DFT results

W5RuIr4 (P4/mmm) / r²SCAN / interband ε2 (3 eV): 23 / interband ε2 (5 eV): 15
Ca2Pt3GaAl4 (P-4m2, no. 115) / r²SCAN / interband ε2 (3 eV): 4.9 / interband ε2 (5 eV): 6.4
Ti2O (dititanium oxide) (Cmcm, no. 63) / r²SCAN / interband ε2 (3 eV): 15 / interband ε2 (5 eV): 6.5
Y2Ru5InB2 (P4/mbm, no. 127) / r²SCAN / interband ε2 (3 eV): 17 / interband ε2 (5 eV): 10
Y3ZnC3 (Pmma, no. 51) / r2SCAN+rVV10 / interband ε2 (3 eV): 7.7 / interband ε2 (5 eV): 5.7
Co2ZnGa (I4/mmm, no. 139) / r²SCAN / interband ε2 (0.5 eV): 25 / interband ε2 (0.75 eV): 32 / interband ε2 (1 eV): 30 / interband ε2 (1.25 eV): 27 / interband ε2 (1.5 eV): 26 / interband ε2 (2 eV): 19
SrNi4Ge2 (I4/mcm) / r²SCAN / interband ε2 (0.5 eV): 57 / interband ε2 (0.75 eV): 43 / interband ε2 (1 eV): 27 / interband ε2 (1.25 eV): 22 / interband ε2 (1.5 eV): 19 / interband ε2 (2 eV): 8.6
La2In3Sn (Pmm2, no. 25) / r²SCAN / interband ε2 (0.5 eV): 12 / interband ε2 (0.75 eV): 13 / interband ε2 (1 eV): 25 / interband ε2 (1.25 eV): 36 / interband ε2 (1.5 eV): 33 / interband ε2 (2 eV): 14
BaAg6As2 (P4/mmm, no. 123) / r²SCAN / interband ε2 (0.5 eV): 14 / interband ε2 (0.75 eV): 19 / interband ε2 (1 eV): 21 / interband ε2 (1.25 eV): 25 / interband ε2 (1.5 eV): 15 / interband ε2 (2 eV): 8.3
Sr2Ca3Ga5Si5 (P-6m2, no. 187) / r²SCAN / interband ε2 (3 eV): 13 / interband ε2 (5 eV): 7.5
Pd3Au3InAl2 (P-62m, no. 189) / r²SCAN / interband ε2 (3 eV): 9.9 / interband ε2 (5 eV): 6.7
CaAuSi (Pnma, no. 62) / r²SCAN / interband ε2 (3 eV): 13 / interband ε2 (5 eV): 6.0
RbAg4Br7 (Immm, no. 71) / r2SCAN+rVV10 / interband ε2 (0.5 eV): 13 / interband ε2 (0.75 eV): 4.3 / interband ε2 (1 eV): 9.2 / interband ε2 (1.25 eV): 7.8 / interband ε2 (1.5 eV): 1.2 / interband ε2 (2 eV): 0.84
Zr2Pt2Al (P4/mbm) / r²SCAN / interband ε2 (3 eV): 15 / interband ε2 (5 eV): 9.8
SrMgIn (Pnma) / r²SCAN / interband ε2 (3 eV): 10 / interband ε2 (5 eV): 3.3
MgNi (P63/mmc) / r²SCAN / interband ε2 (3 eV): 12 / interband ε2 (5 eV): 4.3
tetragonal titanium beryllide / r²SCAN / interband ε2 (0.5 eV): 39 / interband ε2 (0.75 eV): 23 / interband ε2 (1 eV): 20 / interband ε2 (1.25 eV): 19 / interband ε2 (1.5 eV): 23 / interband ε2 (2 eV): 17
Co4Pt5 (I4/mmm) / r²SCAN / interband ε2 (0.5 eV): 144 / interband ε2 (0.75 eV): 100 / interband ε2 (1 eV): 71 / interband ε2 (1.25 eV): 53 / interband ε2 (1.5 eV): 36 / interband ε2 (2 eV): 25
Ba4RhO2 (Cmcm, no. 63) / r2SCAN+rVV10 / interband ε2 (3 eV): 6.5 / interband ε2 (5 eV): 4.5
Sr2Au2Zn (Immm, no. 71) / r²SCAN / interband ε2 (3 eV): 4.7 / interband ε2 (5 eV): 4.4
Ca2PdPt3As4 (P-4m2, no. 115) / r²SCAN / interband ε2 (0.5 eV): 59 / interband ε2 (0.75 eV): 39 / interband ε2 (1 eV): 31 / interband ε2 (1.25 eV): 28 / interband ε2 (1.5 eV): 26 / interband ε2 (2 eV): 9.1
Sc2IrPtAl4 (Amm2, no. 38) / r²SCAN / interband ε2 (3 eV): 12 / interband ε2 (5 eV): 8.9
LaYIr2Ga2 (P-3m1, no. 164) / r²SCAN / interband ε2 (3 eV): 13 / interband ε2 (5 eV): 5.8
Ca2InSbAs (P2_1/m, no. 11) / r2SCAN+rVV10 / interband ε2 (0.5 eV): 19 / interband ε2 (0.75 eV): 17 / interband ε2 (1 eV): 17 / interband ε2 (1.25 eV): 13 / interband ε2 (1.5 eV): 10 / interband ε2 (2 eV): 7.0